{"compound": "CaY2O2", "space_group": "I4/mmm", "method": "r2SCAN", "E_form [eV/atom]": -2.51}
{"compound": "corundum-type cobalt(III) oxide", "method": "r²SCAN+U", "E_form [eV/atom]": -1.18}
{"compound": "MoIr2", "space_group": "Cmcm", "method": "r2SCAN", "E_form [eV/atom]": -0.35}
{"compound": "mercury ferrite", "space_group": "Fd-3m", "method": "r²SCAN+U", "E_form [eV/atom]": -1.29}
{"compound": "InPS4", "space_group": "I-4", "method": "HSE06", "E_form [eV/atom]": -0.46}
{"compound": "Co3Mn2O8", "space_group": "Imm2", "method": "r²SCAN+U", "E_form [eV/atom]": -1.52}
{"compound": "Li3Au", "space_group": "Fm-3m", "method": "r2SCAN", "E_form [eV/atom]": -0.39}
{"compound": "AlIr2O6", "space_group": "C2/m", "method": "r2SCAN", "E_form [eV/atom]": -1.58}
{"compound": "Ni6As5Te3", "space_group": "P-3m1", "method": "r2SCAN", "E_form [eV/atom]": -0.24}
{"compound": "Co3Rh", "space_group": "C2/m", "method": "r2SCAN", "E_form [eV/atom]": 0.02}
{"compound": "CaHf8O17", "space_group": "R3", "method": "r2SCAN", "E_form [eV/atom]": -3.71}
{"compound": "CsBa2Sr4Ca2H5S6", "space_group": "I4/mmm", "method": "r2SCAN", "E_form [eV/atom]": -1.68}